{"formula": "Ag₂GeTe₃", "sg": "Cc", "xc": "DFT-r2SCAN", "net moment [μB/atom]": 0.00}
{"formula": "Hg2GeSe4", "sg": "Fddd", "xc": "r²SCAN+rVV10", "net moment [μB/atom]": 0.00}
{"formula": "Ga₂₆O₃N₂₁", "sg": "Pm", "xc": "DFT-r2SCAN", "net moment [μB/atom]": 0.00}
{"formula": "SrNi₆Al₆TiO₁₈", "sg": "R-3", "xc": "r²SCAN+U", "net moment [μB/atom]": 0.00}